Computed values

Formula, Case, Method, Remark, Mean Born effective charge Z*_aa of Ba [e], bb component of the Born effective charge tensor averaged over Ba sites [e], Mean barium Born dynamical charge along c [e], Mean Born effective charge Z*_aa of Zn [e], bb component of the Born effective charge tensor averaged over Zn sites [e], Mean zinc Born dynamical charge along c [e]
8-formula-unit BaZrO₃ perovskite supercell with 1 Zn substituted for Ba, "stress-relaxed, space-group P1, pseudocubic cell edges a ≤ b ≤ c", PBEsol on r2SCAN+rVV10 geometries, not checked against measurements, 2.67, 2.74, 2.74, 2.43, 2.07, 1.88